Computed values

Hf2Zr4B3C [C2, monoclinic] was studied in DFT-PBEsol (remark: doubtful: it relaxed to a cell whose proportions differ from the given one's by over 8%), where its ΔE_f equals -0.5 eV/atom. Within PET-MAD-S 1.6 (machine-learned potential), Fr4ZnSb2 [R-3m, rhombohedral] is found to have a ΔE_f of -0.5 eV/atom. HfCu4Zn [F-43m, cubic] was studied in LAK (remark: doubtful: it includes the strain energy of another functional's geometry), where its ΔE_f equals -0.1 eV/atom. Within PBEsol+D3(BJ), SrCa2Zn2P4 [C2/m] (remark: doubtful: it includes the strain energy of another functional's geometry) is found to have a ΔE_f of -0.9 eV/atom. Within DFT-PBEsol, V6CN5 [Amm2, orthorhombic] is found to have a ΔE_f of -1.0 eV/atom. Within BLYP, BaPtCd3 [I4mm, tetragonal] is found to have a ΔE_f of -0.6 eV/atom. Within MACE-MPA-0 (machine-learned potential), Li2InAlSe3S [P1, triclinic] is found to have a ΔE_f of -1.0 eV/atom. Within DFT-PBEsol, HfV3C4 [Pm-3m, cubic] is found to have a ΔE_f of -0.5 eV/atom. LaRu2GeP [I4mm, tetragonal] was studied in mBEEF, where its ΔE_f equals -0.9 eV/atom. SrTeF6 [Fm-3m] was studied in DFT-PBEsol, where its ΔE_f equals -2.8 eV/atom. Within PBEsol+D3, ordered InSe0.5S0.5 [Cm, monoclinic] (remark: doubtful: it includes the strain energy of another functional's geometry) is found to have a ΔE_f of -0.6 eV/atom. Within PET-MAD-S 1.6 (machine-learned potential), RbKSb2F8 [C2, monoclinic] is found to have a ΔE_f of -2.7 eV/atom.